With r2SCAN shifted to the HSE06 gap, we obtain for KNaOsF6 [P312] a refractive index at 589 nm (across c) of 1.48 and a refractive index at 589 nm (along c) of 1.46.
Calculations on CrAg2Au8 [P-1] with r²SCAN yield a sizes of spin moments (with spin-orbit coupling, Cr) of 3.78 μB.